{"compound": "beta-gallia", "space_group": "C2/m", "system": "gallium monovacancy adjacent to a hydrogen interstitial (V(Ga)–H(i)), charge -1, spin 1/2, on the Ga site with 4 O at a mean 1.84 Å, about Cs symmetry, nucleus: Ga with 4 O at 1.82 to 1.86 Å, 4.27 Å from the atom with the most spin", "method": "HSE06", "remark": "the isotropic part lacks core polarization", "principal ⁶⁹Ga hyperfine value (smallest in size) [MHz]": -3.29, "principal ⁶⁹Ga hyperfine value (middle in size) [MHz]": -4.44, "principal ⁶⁹Ga hyperfine value (largest in size) [MHz]": -4.46}
{"compound": "wurtzite gallium(III) nitride", "system": "gallium monovacancy (V(Ga)), charge -2, spin 1/2, about Cs symmetry, nucleus: Ga with 4 N at 1.92 to 1.95 Å, 1.93 Å from the atom with the most spin", "method": "HSE06", "remark": "the isotropic part lacks core polarization", "principal ⁶⁹Ga hyperfine value (smallest in size) [MHz]": -90.8, "principal ⁶⁹Ga hyperfine value (middle in size) [MHz]": -98.7, "principal ⁶⁹Ga hyperfine value (largest in size) [MHz]": -102}